DFT results

the IrTi2O5 (001) surface (C2/m) (film 9.7 angstroms in thickness) was studied in r²SCAN, where its calculated electronic band gap equals 0.73 eV.
The (10-10) surface of Hf4In2BN (P-3m1) (11.5 Å film) was studied in HSE, where its calculated electronic band gap equals 0.00 eV.
Within HSE, Ag4MoWO8 (F-43m) is found to have a calculated electronic band gap of 3.49 eV.
Within r²SCAN, the BiMgO3 (11-20) surface (R-3) (film 11.1 angstroms in thickness) is found to have a calculated electronic band gap of 1.43 eV.